orthorhombic LaBO₃ [Pnma, orthorhombic], (010) surface plane, thickness t = 5.1 Å by PBE+D3 (remark: doubtful: it includes the strain energy of another functional's geometry) -> surface formation energy 1.6 J m-2
rock-salt NaH, (001) surface plane, thickness t = 21.5 Å by WC (remark: doubtful: it includes the strain energy of another functional's geometry) -> surface formation energy 0.2 J m-2